[DFT-LDA] AgAuS2(010) surface (space group C2/m, no. 12), 7.2-Å-thick slab (remark: doubtful: it includes the strain energy of another functional's geometry): E_surf = 1.10 J m⁻²
[HISS] ScTa4Fe5(110) surface (space group P4/mmm, no. 123), 8.6-Å-thick slab: density of electronic states g(E) within roughly 0.2 eV on either side of the Fermi level = 0.376 states/eV per atom, DOS spin polarization near EF = 27.34 %, maximum spin magnetic moment on a single atom = 2.573 μB
[HISS] L12 PdCu3, Zr-on-Pd substitution (ZrPd), 1/8 substitution: density of electronic states g(E) within roughly 0.4 eV on either side of the Fermi level = 0.242 states/eV per atom
[r2SCAN+D3(BJ)] Ti2STe3 (space group Pm, no. 6): E_f = -1.01 eV atom⁻¹
[HSE06 hybrid DFT] Y6PSe3S2 (space group C2/m), (010) surface, 17.7 Å film: density of electronic states g(E) within roughly 0.2 eV on either side of the Fermi level = 0.350 states/eV per atom
[PET-MAD-S 1.6 (machine-learned potential)] Sn4Ge11Si (space group P3m1, no. 156), neutral missing Sn atom (VSn) (site 4 of 4), 48-atom supercell, referenced to the pure elements (remark: doubtful: a label or description may not fit the structure that was computed): E_form = -0.14 eV
[DFT (PBEsol)] K4OBr2 (space group I4/mmm), neutral O vacancy, 35-atom cell, from the pure elements: E_form = 4.37 eV
[HSEsol] LaZn2As2 (space group P-3m1), (11-20) surface, 8.5 Å film: theoretical band gap Eg = 0.00 eV
[r2SCAN meta-GGA] ScTiCu4InGa (space group P4/mmm): density of electronic states g(E) within roughly 0.4 eV on either side of the Fermi level = 0.592 states/eV per atom
[MACE-MPA-0 (machine-learned potential)] Mn2NiPd9Ga2 (space group Cm), close pair: defect pairing energy (negative when pairing is favourable) = 0.214 eV
[HSE06 hybrid DFT] Ag3Cu2(110) surface (space group I4/mmm, no. 139), 5.9-Å-thick slab (remark: doubtful: it includes the strain energy of another functional's geometry): E_surf = 0.98 J m⁻²
[DFT (PBEsol)] ZnIn6P5As2 (space group C2), close pair (remark: doubtful): defect pairing energy (negative when pairing is favourable) = 0.124 eV